formula  space group  system  functional  orientation-averaged phonon thermal conductivity at 300 K from the Boltzmann transport equation using r²SCAN and a modified mass for one element [W/(m·K)]  maximum directional κL at 300 K from the r2SCAN phonon Boltzmann transport equation with one element's mass modified [W/(m·K)]  lowest directional κL at 300 K (r2SCAN, phonon BTE, mass of one element altered) [W/(m·K)]  lattice thermal conductivity anisotropy κ_max/κ_min at 300 K with one element's mass changed (BTE, r2SCAN)  isotopically pure average lattice thermal conductivity at 300 K (r2SCAN, BTE, one element's mass changed) [W/(m·K)]  mean phonon Γ/ω at 300 K (r2SCAN BTE, atomic mass of one species altered) [%]
tetragonal ordered CdTe₀.₅Se₀.₅  #115  temperature: 300, mass of: Se, mass: 127.6  Boltzmann equation in r²SCAN+rVV10, with Se's mass set to 127.6  3.64  3.74  3.45  1.09  3.68  2.75
CaSnO3  R-3  temperature: 300, grain: 20, mass of: Ca, mass: 24.3  Boltzmann equation in r²SCAN+rVV10, with Ca's mass set to 24.3  13.71  15.24  10.65  1.43  13.93  1.39
tetragonal ordered Cd₀.₂₅Zn₀.₇₅S  #121  temperature: 300, mass of: Cd, mass: 65.4  Boltzmann equation in r²SCAN, with Cd's mass set to 65.4  20.75  20.93  20.39  1.03  21.90  1.77
monoclinic Ta₃YO₉  #11  temperature: 300, mass of: Y, mass: 10.0  Boltzmann equation in r²SCAN, with Y's mass set to 10  7.26  11.35  4.38  2.59  7.26  2.17
SrLa2Te4  I-42d  temperature: 300, mass of: Te, mass: 19.0  Boltzmann equation in r²SCAN, with Te's mass set to 19  1.41  1.43  1.36  1.05  1.41  3.14
orthorhombic BaGe₂O₅ (barium digermanate)  #64  temperature: 300, mass of: Ba, mass: 40.1  Boltzmann equation in r²SCAN, with Ba's mass set to 40.1  5.71  7.64  2.71  2.82  5.76  1.55
orthorhombic SnCaBa  #62  temperature: 300, mass of: Ca, mass: 87.6  Boltzmann equation in r²SCAN+rVV10, with Ca's mass set to 87.6  1.58  1.84  1.40  1.31  1.60  1.40
tetragonal BeCd₃Te₄  #121  temperature: 300, mass of: Cd, mass: 300.0  Boltzmann equation in r²SCAN, with Cd's mass set to 300  2.72  2.84  2.49  1.14  2.78  1.48